According to HSE06 on r²SCAN geometries, an In atom (neighbours O at 2.19, 2.20, 2.22, 2.24 and 2.32 Å; nearest metal Zn at 3.05 Å; 1.97 Å from the defect) with the most spin in its sphere at an O vacancy (charge +1; the missing O was bonded to 2 In and 1 Ga; nearest metals In at 2.0 Å, Ga at 2.0 Å, In at 2.1 Å, Ga at 3.3 Å and Zn at 3.5 Å) in amorphous InGaZnO4 quenched at 3 K/ps (remark: not checked against measurements; a learned potential made the glass; it may ionize in a larger cell; this method's Ga and In couplings were 30 to 70% too small in two measured radicals; the isotropic part lacks core polarization; this form is never the stable one in HSE06) has an isotropic part of the ¹¹⁵In hyperfine tensor of 3670 MHz, a ¹¹⁵In A-tensor principal value (smallest by absolute value) of 3600 MHz, an A_mid(¹¹⁵In) (hyperfine principal value of intermediate magnitude) of 3604 MHz and a strongest principal hyperfine coupling to the indium-115 nucleus of 3807 MHz.